First-principles data

| Formula | Space group | Case | Theory | Remark | Result |
|---|---|---|---|---|---|
| gas-phase dissociative electron attachment e⁻ + GaMe2(SMe) → GaMe2⁻ + SMe | - | - | ωB97M-V//ωB97X-D3(BJ) | not checked against measurements | thermochemical threshold at 0 K 2.58 eV |
| amorphous InGaZnO4 (a-InGaZnO4) | - | O atom (neighbours Ga at 1.85 Å (which has 3 O), In at 2.07 Å (6 O), In at 2.08 Å (5 O); 2.69 Å from the defect) at an O vacancy holding one H (charge +1; as H on metal; the missing O was bonded to 2 Ga and 1 Zn; nearest metals Ga at 1.8 Å, Zn at 2.0 Å, Ga at 2.8 Å, In at 2.9 Å and In at 3.4 Å) | HSE06 on r2SCAN geometries | such values missed their lab check; a learned potential made the glass; includes a lasting rearrangement of the glass | ¹⁷O quadrupolar coupling constant C_Q 5.25 MHz; quadrupolar asymmetry parameter ηQ 0.21 |
| Si | - | C_{Si}–Cu_{i} pair, M_tot = 0 μ_B at q = +1, M_tot = 1 μ_B at q = 0 | r²SCAN | one charge is never the lowest (negative U); the pair isn't bound at some charges; from an extrapolated curve; such barriers missed their lab check, and real ones can be far lower | classical hole capture barrier at charge 0 from the configuration coordinate diagram 1.69 eV |
| intact Ge–Ge bond close to the GeO2/Ge(001) interface | - | 1.1 Å into the Ge from interface 1, total charge 0, reaction: Ge-Ge + H2 → Ge-H + H-Ge | HSE06 + transition-state theory with a kT/h prefactor | one path at one site in one model; the reactants have a lower arrangement; not checked against measurements | base-10 logarithm of the zero-point-corrected forward rate in s⁻¹ at 125 °C -14.1; base-10 logarithm of the zero-point-corrected forward rate in s⁻¹ at 400 °C -2.9 |
| gaseous Ga2Cl4H2 in the saturated vapor over solid Ga2Cl4H2 | - | molecular crystal, space group C2/c, 2 formula units per primitive cell | rev-vdW-DF2 | this method missed its lab check on differences between like compounds; melting and decomposition are ignored; a very soft mode may overstate the entropy and pressure; this functional's sublimation energies depend on the pseudopotentials | mol. frac. at temp. where VP is 1 Torr 1 |
| gaseous GeI2 | - | name: diiodogermylene | CCSD(T)//ωB97X-D3(BJ) | not checked against measurements | adiabatic ionization potential 8.93 eV; adiabatic electron affinity EA_ad 1.90 eV |
| 2H-WS2 | - | K_{W} | r2SCAN+rVV10 with HSE06 band edges | a charge may not be stable; a lower state may be missing | minimum stable charge state -3 e |
| freestanding HfO2 membrane with (001) faces and 6 cation layers, derived from the antipolar orthorhombic Pbca polymorph | - | orientation referred to a 10.0 Å × 5.2 Å × 5.0 Å cell, in-plane strain εxx = εyy = -1.5%, uncovered faces | r2SCAN+rVV10 | not checked against measurements | ECN of cation layer 1 from each surface, averaged over the two sides 5.6; ECN of cation layer 2 from each surface, averaged over the two sides 6.7; ECN of cation layer 3 from each surface, averaged over the two sides 6.8 |
| CuAl2 | I4/mcm, no. 140 | randomly distributed Al vacancies, 9% of Al sites, equivalent to 6.2 per 100 total lattice sites, no thermal vibrations, isotropic average | r2SCAN + Kubo-Greenwood on PBEsol geometries | not checked against measurements | ρ0 28.0 μΩ cm; ratio of residual resistivity ρ0 to defect content 4.5 μΩ cm per % of sites |
| monoclinic Ga2O3 | - | Be_{Ga}, 1 × 10²⁰ defects per cm³ on tetrahedral gallium sites, each of charge -1, excluding scattering by free electrons and holes, mean over crystal directions | r2SCAN + T-matrix and Boltzmann transport | this method missed its lab check on dopants that give free carriers; the defect's scattering is probably a little low; the change in the bonds probably reaches beyond the atoms calculated; probably a little high, from the phonon mesh | relative reduction in κph (300 K) 8.3 %; increase in thermal resistivity at 300 K 4.8 m K/kW |
| Σ5 (210)[001] symmetric tilt CSL boundary in L1₂ Al3Sc with Al substituted by Si | - | area per solute atom of 1.12 nm² | r²SCAN | not checked against measurements | Rice-Wang change in work of separation per solute atom, solute left in its as-cleaved position (negative if embrittling) -0.02 eV; areal change in separation energy caused by the solute, with no solute rearrangement to other sites on the fracture surface 0.00 J/m2; segregation energy at the free surface without solute redistribution after cleavage, zero at a substitutional site in bulk Al3Sc (negative = segregates) -0.55 eV |
| the gas-phase dissociative electron attachment e⁻ + InH3(NHMe2) → InH2(NHMe2) + H⁻ | - | - | ωB97M-V//ωB97X-D3(BJ) | not checked against measurements | thermochemical threshold at 0 K 2.44 eV |
| amorphous In-Ga-Zn-O (In:Ga:Zn = 1:1:4) | - | O atom (bonded to 1 In and 2 Ga; 1.89 Å from the defect) at interstitial H (charge +1; as a hydroxyl; nearest metals Ga at 2.4 Å, Zn at 2.6 Å, In at 2.6 Å, Ga at 3.1 Å and Ga at 3.5 Å) | r²SCAN | not checked against measurements; a learned potential made the glass; without the cell's charged background, about 0.2 eV higher per unit of positive charge; with the core hole its sign may differ | initial-state O 1s core-level shift (CLS) from the mean O binding energy in the defect-free film 0.30 eV; O 1s binding energy shift in the initial-state approximation, relative to the same atom without the defect 0.41 eV |
| single Ru adatom on bare Ti-terminated TiN(111) | - | - | rev-vdW-DF2 | the same calculation in r2SCAN+rVV10 missed its lab check on barriers; the program warned about an electronic state | adatom migration barrier for hopping in the most favourable direction 0.246 eV |
| Zn-Ta co-doped wurtzite GaN with 16.7% Zn and 8.33% Ta on the cation sites | - | stress-free, Ga36Zn8Ta4N48 SQS supercell, one configuration, monodomain | r²SCAN | the same calculation in r2SCAN+rVV10 missed its lab check | d33 3.3 pm/V; d31 -1.5 pm/V; d15 -2.6 pm/V; thin-film piezoelectric coefficient d33,f along c, substrate-clamped 2.44 pm/V |
| AlH2(CH3O)(a) → AlH2(a) + CH3O(a) at the Al-terminated Al3Ta(110) surface | - | - | rev-vdW-DF2 | this method missed its lab check; the top lies below the separated reactants or products | ETS − EIS, with the adsorbed reactant as initial state 0.47 eV; transition-state energy relative to the gas-phase reactant -2.02 eV |
| perovskite modification of SrSnO3 | - | space group Pnma, zero stress, pseudocubic axes with a ≤ b ≤ c | GGA-PBEsol | the same calculation in r2SCAN+rVV10 missed its lab check | soft-mode frequency along the a axis 120 cm^-1; soft-mode frequency (E ∥ b) 151 cm^-1; soft phonon frequency for polarization along c 151 cm^-1; a-axis soft-mode contribution normalized to the a-axis ionic dielectric constant 0.12; relative contribution of the soft mode to the lattice dielectric constant along b 0.12; relative contribution of the soft mode to the lattice dielectric constant along c 0.12 |
| surface reaction Ru(CH2CHCH2)(ads) + O(ads) → Ru(CH2CCH2)(ads) + OH(ads) on Ru(0001) | - | - | r2SCAN+rVV10//rev-vdW-DF2 | the same calculation in rev-vdW-DF2 missed its lab check | E_act vs. separately adsorbed reactants 1.95 eV |
| the reaction CH* → C* + H* on Si-terminated CoSi2(111) | - | - | optB88-vdW//rev-vdW-DF2 | the same calculation in rev-vdW-DF2 missed its lab check; the surface itself rearranges | ETS − EIS, with the adsorbed reactant as initial state 1.28 eV |
| the gas-phase dissociative electron attachment e⁻ + SnBr2 → SnBr + Br⁻ | - | - | CCSD(T)//ωB97X-D3(BJ) | not checked against measurements | thermochemical threshold at 0 K 0.03 eV |
| one In atom on free-standing monolayer 1H-TaS2 with one S vacancy in the upper face | - | - | rev-vdW-DF2 | not checked against measurements | through-sheet diffusion barrier from above, starting at the landing site 4.42 eV; Eb(bottom→top) through the sheet, referenced to the landing site 4.55 eV |
| amorphous Ta2O5 with 4.7 OH per nm² | - | reaction MoOF4 → MoOF3* + F*, 1.27 nm² cell | ωB97M-V//r2SCAN+rVV10 | r2SCAN+rVV10 missed its lab check on barriers; includes a surface proton's move; one patch of a glass that a learned potential made; the slab has a lower form | barrier height measured from the adsorbed state 0.42 eV |
| aqueous [Sr(NH3)(OH)(H2O)5]⁺ ion | - | pentagonal dipyramidal, spin singlet | ωB97M-V/SMD//B3LYP-D4 with 12 explicit outer waters | - | summed IAO partial charge of the outer waters 0.17 e |
| junction of two bcc Mo(001) electrodes separated by O at 28.5 atoms per nm² | - | listed in order from bottom to top, close-packed rows aligned in plane | r²SCAN | this method missed its lab check; an idealized interface; a lower structure may exist | work of separation W_sep at the weakest plane 1.59 J/m2 |
| amorphous In2O3 (a-In2O3) | - | O atom (neighbours In at 2.06 Å (which has 6 O), In at 2.07 Å (5 O), In at 2.23 Å (6 O)), pristine structure from quench run 4 | HSE06 ΔSCF on r2SCAN geometries | not checked against measurements; a learned potential made the glass | O 1s core-level shift (CLS) from the mean O binding energy in the pristine film -0.28 eV |
| addition reaction MoO2Br2 + NH3 → Mo(NH2O)(OH)Br2 in the gas phase | - | - | transition-state theory with Eckart tunneling on r2SCAN-D4//ωB97X-D3(BJ) | not checked against measurements; part of the path wasn't followed, so the barrier may be higher; needs a change of spin, so may be far slower; may be far slower at low pressure | log₁₀ k∞ at 100 °C (triplet PES, k∞ in cm³ molec⁻¹ s⁻¹) -57.2; log₁₀ k∞ at 200 °C (triplet PES, k∞ in cm³ molec⁻¹ s⁻¹) -47.9; log₁₀ k∞ at 300 °C (triplet PES, k∞ in cm³ molec⁻¹ s⁻¹) -41.9; log₁₀ k∞ at 400 °C (triplet PES, k∞ in cm³ molec⁻¹ s⁻¹) -37.7 |
| SiCl4 adsorbate on an AlN(10-10) slab whose top Al each carry one F and whose top N each carry one H | - | molecular adsorbate, areal density 1.08 nm⁻² | ωB97M-V//r2SCAN+rVV10 | not checked against measurements | electronic adsorption energy ΔE_ads, exothermic negative -0.50 eV |
| HfO2:Ce (Pca2₁, Ce on 6.25% of cation sites) | - | (001)-oriented film at -2% biaxial strain, single Hf30Ce2O64 special quasirandom structure | r²SCAN | not checked against measurements | direction-averaged clamped-strain static permittivity 21.2; static dielectric constant normal to the film at fixed strain 22.6; ε∞ (mean) 4.87; εa at fixed strain (static, long axis) 18.8; static dielectric constant along b at fixed strain 22.3; static k value along the polar c axis at fixed strain 22.6 |
| silylated a-SiO2 (OSiMe3: 2.1 nm⁻², OH: 2.1 nm⁻²) | - | etch step (*O)3Si(OSi(CH3)3) + HF(g) → (*O)3SiF + Si(CH3)3(OH)(g) (HF replacing OSi(CH3)3), Si site with initial Si-O bond lengths of 1.59, 1.61, 1.65 and 1.65 Å, cleavage of the 1.59 Å bond, 1.45 nm² surface cell | r2SCAN+rVV10 | one patch of a glass that a learned potential made; one site of one small amorphous model | pre-reaction highest occupied energy level of the slab with respect to vacuum -7.00 eV; pre-reaction lowest unoccupied energy level of the slab with respect to vacuum -1.40 eV; E_HOMO of the reacted slab (E_vac = 0, any gas product removed) -7.21 eV; slab LUMO energy vs. vacuum after reaction, with any gas-phase product removed -1.59 eV |
| Ruddlesden-Popper Sr2ZrO4 | - | (001) film at -2% biaxial strain, space group Pbca, the ideal Ruddlesden-Popper cell's axes a ≤ b | r2SCAN+rVV10 | this method missed its lab check; r2SCAN+rVV10 missed a lab check of how strain shifts anatase's soft mode | soft-mode frequency along the a axis 85 cm^-1; soft-mode frequency (E ∥ b) 85 cm^-1; soft phonon frequency for polarization along c 190 cm^-1; a-axis soft-mode contribution normalized to the a-axis ionic dielectric constant 0.16; relative contribution of the soft mode to the lattice dielectric constant along b 0.16; relative contribution of the soft mode to the lattice dielectric constant along c 0.20 |
| gas-phase reaction AlMe2(OSiMe3) → AlMe2 + OSiMe3 | - | - | r2SCAN-D4//PBE0-D3(BJ) | not checked against measurements | bond dissociation enthalpy at 298 K 541.6 kJ mol⁻¹ |
| NH2- and NH-covered beta-phase Si3N4(0001) (6.0 and 6.0 per nm², respectively) | - | B atom (in BCl2H5HfN3; bonded to 2 N and 2 Cl) of the adsorbed product of the step Hf-N-H* + BCl3 → Hf-N-BCl2* + HCl (earlier: HfCl4 binds at N-H and loses Cl as HCl, then NH3 replaces the grafted group's Cl with NH2, releasing HCl (three times)), 0.67 nm⁻² coverage | r2SCAN on r2SCAN+rVV10 geometries | the product may have lower forms | ground-state Bader charge of B 2.13 e; Bader charge on B in the core-hole state, including the charge of the hole 1.00 e; Bader electron gain ΔN of the adsorbate in response to core ionization (overestimates the transferred charge) 0.18 |